[PBEsol] Mg2GaPN4 [No. 31], substitutional Hg impurity at the Ga site, substitution level 1/4 (remark: doubtful: the moment doesn't fit the electron count, so bands are partly filled on this k-mesh): computed largest E_g near the Fermi energy = 2.214 eV, computed occupied-unoccupied gap = 0.000 eV
[HSE06] Mn3Cu4Ge2 [No. 189], (10-10) surface, 6.0 Å thick layer: mean density of states in a window of roughly ±0.2 eV centred on E_F = 0.325 states/eV per atom, electron spin polarization in an energy window around E_F = -23.59 %, largest atomic spin magnetic moment = 4.303 Bohr magnetons
[HISS] BaYPd2Ga2 [No. 164], (11-20) surface, 6.8 Å thick layer: mean density of states in a window of roughly ±0.2 eV centred on E_F = 0.691 states/eV per atom
[HISS] Sc2Au2Zn3, (100) film, approximately 9 Å thick, indexed in the unit cell of the ordered structure: computed E_gap = 0.00 eV
[r2SCAN] Cu7Ge [No. 225], substitutional Bi impurity at the Ge site, substitution level 1/4 (remark: doubtful): ΔE_sub = 1.68 eV
[CAM-B3LYP] B4P2AsSb [No. 25]: computed largest E_g near the Fermi energy = 4.133 eV, computed occupied-unoccupied gap = 4.133 eV
[PBEsol+DMFT] Ru2ZnAl3 [No. 123]: computed E_gap = 0.00 eV
[PET-MAD-S 1.6 (machine-learned potential)] NbRu2Pt [No. 123], neutral Pt-on-Nb antisite defect, 32-site supercell, all Δμ = 0 relative to the elemental phases: energy of formation = 2.53 eV